{"compound": "GaN", "system": "Be_Ga defect, energetically preferred configuration in each charge state", "method": "HSE06", "remark": "not checked against measurements", "relaxation volume of the defect with charge 0 [Å^3]": -3.4, "dE_f/dε for biaxial strain in the (001) plane, tension positive, q = 0 [meV/%]": 108, "dE_f/dε (uniaxial stress ∥ [100], tensile ε > 0, q = 0) [meV/%]": 37}
{"compound": "A15 Nb3Pt", "space_group": "Pm-3n", "system": "r2SCAN structure", "method": "LAK + Boltzmann transport with a constant mean free path", "remark": "not checked against measurements; the lattice has imaginary phonons at 295 K in one or more functionals", "transverse orbital magnetoresistance Δρ/ρ at Bλ = 100 T nm (averaged over three axes) [%]": 3.4, "transverse orbital magnetoresistance Δρ/ρ at Bλ = 1000 T nm (averaged over three axes) [%]": 88, "longitudinal orbital MR (three-axis average, field × mean free path = 100 T nm) [%]": 1.4, "longitudinal orbital MR (three-axis average, field × mean free path = 1000 T nm) [%]": 23}